{"formula": "interstitially dissolved H at the [1-10] symmetric tilt Σ3 (112) grain boundary in CsCl-type RuAl", "case": "one solute atom per 0.87 nm²", "xc": "RPBE", "remark": "not checked against measurements", "segregation energy for the energetically preferred site, interstitial solute in bulk RuAl as reference (negative = stable segregation) [eV]": -0.29}